Simulation summary

sphalerite-type GaN with Ca and Sn occupying 4.17% and 4.17% of the cation sublattice, respectively, zero pressure, one Ga₄₄Ca₂Sn₂N₄₈ SQS by r2SCAN+rVV10 (remark: not checked against measurements) -> total energy relative to the wurtzite structure 28.6 meV per formula unit
sphalerite-type AlN with Mg and Hf occupying 12.5% and 12.5% of the cation sublattice, respectively, zero pressure, one Al₃₆Mg₆Hf₆N₄₈ SQS by HSE06 on r2SCAN+rVV10 geometries (remark: not checked against measurements) -> total energy relative to the wurtzite structure 120.9 meV per formula unit
layered hexagonal (held flat) ZnO with Ge on 4.17% of the cation sites and compensating vacancies on 4.17% of the cation sites, stress-free, one quasi-random Zn44Ge2O48 cell by DFT-r2SCAN (remark: not checked against measurements) -> total energy relative to the wurtzite structure 90.7 meV per formula unit
sphalerite-type AlN with Be and Si occupying 8.33% and 8.33% of the cation sublattice, respectively, zero pressure, one Al₄₀Be₄Si₄N₄₈ SQS by r2SCAN+rVV10 (remark: not checked against measurements) -> total energy relative to the wurtzite structure 18.2 meV per formula unit
magnesium and tungsten co-doped GaN, hexagonal BN-like polymorph with planarity enforced, 6.25% and 2.08% of cation sites respectively, zero pressure, one Ga₄₄Mg₃WN₄₈ SQS by DFT-PBEsol (remark: not checked against measurements) -> total energy relative to the wurtzite structure 392.2 meV per formula unit
zinc-blende Al₀.₇₅Sc₀.₂₅N co-doped with 8.33% Si on the cation sublattice and 8.33% C on the anion sublattice, zero pressure, one Al₃₂Sc₁₂Si₄C₄N₄₄ SQS by DFT-r2SCAN (remark: not checked against measurements) -> total energy relative to the wurtzite structure 101.8 meV per formula unit
Cd-doped zinc-blende ZnS (16.7% of cations replaced), zero pressure, one Zn₄₀Cd₈S₄₈ SQS by HSE06 on r2SCAN+rVV10 geometries (remark: not checked against measurements) -> total energy relative to the wurtzite structure -2.1 meV per formula unit
layered hexagonal (held flat) Zn0.67Mg0.33O with S on 4.17% of the anion sites, stress-free, one quasi-random Zn32Mg16O46S2 cell by r2SCAN+rVV10 (remark: not checked against measurements) -> total energy relative to the wurtzite structure 68.8 meV per formula unit
planar-constrained hexagonal h-ZnO doped with Y on 8.33% of cation sites and charge-balanced by 4.17% cation vacancies, zero pressure, one Zn₄₂Y₄O₄₈ SQS by DFT-r2SCAN (remark: not checked against measurements) -> total energy relative to the wurtzite structure 117.2 meV per formula unit
calcium and germanium co-doped AlN, hexagonal BN-like polymorph with planarity enforced, 25% and 25% of cation sites respectively, zero pressure, one Al₂₄Ca₁₂Ge₁₂N₄₈ SQS by HSE06 on r2SCAN+rVV10 geometries (remark: not checked against measurements) -> total energy relative to the wurtzite structure 303.4 meV per formula unit
sphalerite-type AlN with Ga and Y occupying 4.17% and 4.17% of the cation sublattice, respectively, zero pressure, one Al₄₄Ga₂Y₂N₄₈ SQS by r2SCAN+rVV10 (remark: not checked against measurements) -> total energy relative to the wurtzite structure 51.2 meV per formula unit
sphalerite-type Al₀.₇₅Sc₀.₂₅N with Zn and Zr occupying 2.08% and 2.08% of the cation sublattice, respectively, zero pressure, one Al₃₄Sc₁₂ZrZnN₄₈ SQS by DFT-r2SCAN (remark: not checked against measurements) -> total energy relative to the wurtzite structure 105.9 meV per formula unit
cubic (zinc blende) AlN with 6.25 cation% substitutional Mg and compensating N vacancies (2.08% of N sites), zero pressure, one Al₄₅Mg₃N₄₇ SQS by r2SCAN+rVV10 (remark: not checked against measurements) -> total energy relative to the wurtzite structure 45.9 meV per formula unit
sphalerite-type GaN with Be and Hf occupying 4.17% and 4.17% of the cation sublattice, respectively, zero pressure, one Ga₄₄Be₂Hf₂N₄₈ SQS by HSE06 on r2SCAN+rVV10 geometries (remark: not checked against measurements) -> total energy relative to the wurtzite structure 30.5 meV per formula unit
rocksalt (RS) AlN supercell with substitutional doping of 4.17 Zn per 100 cations and 4.17 O per 100 anions, zero pressure, one Al₄₆Zn₂N₄₆O₂ SQS by DFT (LDA) (remark: the same calculation in r2SCAN+rVV10 missed its lab check) -> total energy relative to the wurtzite structure 214.6 meV per formula unit
zinc blende GaN with Ca on 8.33% of the cation sites and Nb on 4.17% of the cation sites, stress-free, one quasi-random Ga42Ca4Nb2N48 cell by DFT-PBEsol (remark: not checked against measurements) -> total energy relative to the wurtzite structure 62.4 meV per formula unit
rock salt ZnO with Na on 4.17% of the cation sites and B on 4.17% of the cation sites, stress-free, one quasi-random Zn44Na2B2O48 cell by HSE06 on r2SCAN+rVV10 geometries (remark: the same calculation in r2SCAN+rVV10 missed its lab check) -> total energy relative to the wurtzite structure 244.1 meV per formula unit
Mg/Ge co-doped rocksalt AlN with 25% Mg and 25% Ge on the cation sites, zero pressure, one Al₂₄Mg₁₂Ge₁₂N₄₈ SQS by DFT (LDA) (remark: the same calculation in r2SCAN+rVV10 missed its lab check) -> total energy relative to the wurtzite structure 245.2 meV per formula unit
Mg/Si co-doped rocksalt Al₀.₆₇Sc₀.₃₃N with 2.08% Mg and 2.08% Si on the cation sites, zero pressure, one Al₃₀Sc₁₆SiMgN₄₈ SQS by HSE06 on r2SCAN+rVV10 geometries (remark: the same calculation in r2SCAN+rVV10 missed its lab check) -> total energy relative to the wurtzite structure 115.6 meV per formula unit
Zn₀.₆₇Mg₀.₃₃O in the NaCl (B1) structure with 8.33% indium on the metal sites and compensating metal vacancies on 4.17% of them, zero pressure, one Zn₂₆Mg₁₆In₄O₄₈ SQS by DFT-PBEsol (remark: the same calculation in r2SCAN+rVV10 missed its lab check) -> total energy relative to the wurtzite structure 6.2 meV per formula unit
lithium and phosphorus co-doped AlN, hexagonal BN-like polymorph with planarity enforced, 4.17% and 4.17% of cation sites respectively, zero pressure, one Al₄₄Li₂P₂N₄₈ SQS by HSE06 on r2SCAN+rVV10 geometries (remark: not checked against measurements) -> total energy relative to the wurtzite structure 219.1 meV per formula unit
ZnS in the flat-layer P6_3/mmc-type hexagonal structure (planarity imposed), 25% of cation sites occupied by Mg, zero pressure, one Zn₃₆Mg₁₂S₄₈ SQS by HSE06 on r2SCAN+rVV10 geometries (remark: not checked against measurements) -> total energy relative to the wurtzite structure 272.1 meV per formula unit
sphalerite-type ZnO with Li and Al occupying 4.17% and 4.17% of the cation sublattice, respectively, zero pressure, one Zn₄₄Li₂Al₂O₄₈ SQS by DFT (LDA) (remark: not checked against measurements) -> total energy relative to the wurtzite structure 20.1 meV per formula unit
zinc blende AlN with Mg on 8.33% of the cation sites and Sn on 8.33% of the cation sites, stress-free, one quasi-random Al40Mg4Sn4N48 cell by r2SCAN+rVV10 (remark: not checked against measurements) -> total energy relative to the wurtzite structure 30.7 meV per formula unit